Calculated properties

Within HSEsol, P substituting for N (next to 6 Ta) in Ta3MoN2 (space group P3m1) (1 in 8) (remark: doubtful: the cell isn't fully relaxed) is found to have a density of states within about 0.4 eV of the Fermi level of 0.439 states/eV per atom.

The (001) surface of NbPtAu (space group Cmcm) (4.6 Å film) was studied in PBEsol+DMFT, where its largest lasting moment of a d shell in the paramagnet equals 0.218 μB, its largest instantaneous moment of a d shell equals 1.764 μB and its mass enhancement of the quasiparticles equals 1.114.

Sc substituting for Y in YZr4Ru5 (space group P4/mmm) (1 in 4) was studied in r²SCAN, where its lattice constant a equals 3.273 Å, its lattice constant c equals 16.46 Å, its mean distance from the doped site to its 14 nearest neighbours equals 3.074 Å and its change in volume per atom equals -0.871 %.

Ga₅InAl₂As₇Sb (space group Pm, no. 6) was studied in MACE-MPA-0+D3(BJ) (machine-learned potential), where its energy of formation equals -0.26 eV per atom.

zircon-type VTmO₄ (110) (thickness t = 7.5 Å) was studied in GGA-PBEsol, where its work function equals 6.84 eV.

Within r²SCAN, the point defect Hᵢ⁰ in ZrAgYS₄ (space group Imma, no. 74) (calculated in a cell of 28 atoms) is found to have a largest shift of a host atom of 0.918 Å.

Within r²SCAN, AuZr₄Ge (101) (space group P4/mcc, no. 124) (thickness t = 8.4 Å) is found to have a work function of 3.63 eV.

The point defect N_C in AuNb₄SiC₂ (space group P6̄m2, no. 187) (1-in-8 replacement) was studied in r²SCAN, where its lattice constant a equals 3.225 Å, its lattice constant c equals 12.86 Å, its mean distance from the doped site to its 6 nearest neighbours equals 2.200 Å and its change in volume per atom equals -0.189 %.

Within HSE, OsSrO₃ (001) (space group C2/m, no. 12) (thickness t = 8.2 Å) is found to have an electron affinity of 4.16 eV.

A neutral Bi vacancy in BaMg2Bi2 (space group I4/mmm) (45-atom cell, from the pure elements) was studied in vdW-DF3-opt2 (remark: doubtful: it includes the strain energy of another functional's geometry), where its defect formation energy equals 2.24 eV.

Within r²SCAN, W₃GeSi₅ (110) (space group I4mm, no. 107) (thickness t = 4.6 Å) is found to have a work function of 4.43 eV.

Within DFT-LDA, AlGaBaTe₄ (100) (space group P4/nbm, no. 125) (thickness t = 8.4 Å) (remark: doubtful: it includes the strain energy of another functional's geometry) is found to have a surface energy of 0.34 J/m².

PdPt₂Sr₆ (101̄1) (space group P3̄1m, no. 162) (thickness t = 14.1 Å) was studied in r²SCAN, where its density of states within about 0.2 eV of the Fermi level equals 0.528 states/eV per atom.

Ca substituting for La in MgLaPd2Ga (space group I-4m2) (1 in 5) was studied in SOGGA (remark: doubtful: it includes the strain energy of another functional's geometry), where its substitution energy equals 0.41 eV.

The point defect Hg_Al (next to 3 Ir, 2 Ni and 3 Rh) in Al₃NiRhIr (space group P3m1, no. 156) (1-in-18 replacement) was studied in HSE, where its density of states within about 0.4 eV of the Fermi level equals 0.379 states/eV per atom.

Within r²SCAN+SOC, Sn₂IrRhBa (100) (space group I4̄m2, no. 119) (thickness t = 8.9 Å) is found to have a density of states within about 0.2 eV of the Fermi level of 0.480 states/eV per atom.